Crystal & System & Method & Remark & Isotropic ¹¹⁹Sn hyperfine coupling constant A_iso [MHz] & Anisotropic part (A∥ − a)/2 of the ¹¹⁹Sn hyperfine interaction [MHz] \\
\hline
rutile SnO2 & substitutional magnesium on the tin site, charge +1, spin 3/2, about Cs symmetry, nucleus: Sn with 6 O at 2.02 to 2.08 Å, 3.61 Å from the atom with the most spin, mean of 2 alike & PBEsol on HSE06 geometries & a lower, rearranged state exists; the ground state is unsure; not a gapped ground state in this method; the isotropic part lacks core polarization & 19.6 & -0.29 \\